First-principles data

β-Ga$_{2}$O$_{3}$ (space group C2/m), Si$_{Ga}$-Ca$_{Ga}$, in its lowest form at each charge by HSE06 (remark: not checked against measurements) → change in defect formation energy at -1.5% volumetric strain under hydrostatic deformation, charge state 0 130 meV, change in defect formation energy at +1.5% volumetric strain under hydrostatic deformation, charge state 0 -132 meV, formation enthalpy change of the defect in charge state 0 with -2% equibiaxial strain in the (001) plane 322 meV, formation enthalpy change of the defect in charge state 0 with +2% equibiaxial strain in the (001) plane -347 meV, strain-induced shift in formation energy for charge state q = 0, uniaxial stress along [100], ε = -1% 49 meV, strain-induced shift in formation energy for charge state q = 0, uniaxial stress along [100], ε = +1% -50 meV
monoclinic HfO2 (space group P21/c), Sr on Hf's site next to a vacancy of O, in its lowest form at each charge by HSE06 (remark: not checked against measurements) → change in defect formation energy at -1.5% volumetric strain under hydrostatic deformation, charge state 0 159 meV, change in defect formation energy at +1.5% volumetric strain under hydrostatic deformation, charge state 0 -173 meV, formation enthalpy change of the defect in charge state 0 with -2% equibiaxial strain in the (001) plane 288 meV, formation enthalpy change of the defect in charge state 0 with +2% equibiaxial strain in the (001) plane -351 meV, strain-induced shift in formation energy for charge state q = 0, uniaxial stress along [100], ε = -1% 35 meV, strain-induced shift in formation energy for charge state q = 0, uniaxial stress along [100], ε = +1% -49 meV